DFT results

formula, space group, method, remark, net magnetization [μ_B/atom]
Zn, I4/mmm, DFT-r2SCAN, -, 0.00
Zr2Zn2Sn, #71, DFT-r2SCAN, -, 0.00
AuNbSe4, P21/c, r2SCAN+rVV10, -, 0.00
ScRuAs, #189, DFT-r2SCAN, -, 0.00
Al2IrO5, C2/m, DFT-r2SCAN, -, 0.00
Co5TeO8, #166, r2SCAN+U+rVV10, -, 0.21
SrV3In5, #129, DFT-r2SCAN, -, 0.01
Y2Mg3P4, #164, r2SCAN+rVV10, -, 0.00
SrGe2Si2O7, R-3, DFT-r2SCAN, -, 0.00
RbPbCl3, #129, r2SCAN+rVV10, -, 0.00
KBa3La4V8O24, #123, DFT-r2SCAN, -, 0.00
Rb2NiSe3, #63, DFT-r2SCAN, -, 0.00
CuGaF6, Fm-3m, DFT-r2SCAN, -, 0.00
cotunnite-type MnF2, -, r2SCAN+U, -, 0.00
Ba2Ti5O9, #25, r2SCAN+U, -, 0.00
MgBe12C5N2, R-3m, DFT-r2SCAN, -, 0.00
Sc3AlN4, #156, DFT-r2SCAN, -, 0.00
OsSbTe, P21, r2SCAN+rVV10, -, 0.00
BeB2N2, Pnnm, DFT-r2SCAN, -, 0.00
AcFe2Ge2, I4/mmm, DFT-r2SCAN, -, 0.00
BiNi2TiO6, #4, r2SCAN+U+rVV10, -, 0.00
VSb2Se7, #2, r2SCAN+rVV10, -, 0.00
Mg12Cd2Zn4Ni3O21, P-3m1, r2SCAN+U, the magnetic order is undecided, 0.14
NaFeO3, C2/m, DFT-r2SCAN, -, 0.00
Ni5Zn, #189, DFT-r2SCAN, -, 0.44
HgC6As, #143, r2SCAN+rVV10, -, 0.00
FeScAlCrTe6, #4, r2SCAN+rVV10, -, 0.00
Ca11La3Sm2O14, #123, r2SCAN0, 4f moments left out, 0.00
TiV4NiGa2, #115, DFT-r2SCAN, -, 0.00
MnAlSi, #129, DFT-r2SCAN, -, 0.71
Ag2Pb2O3, #139, r2SCAN+rVV10, -, 0.00
Al2Te2S, #166, r2SCAN+rVV10, -, 0.00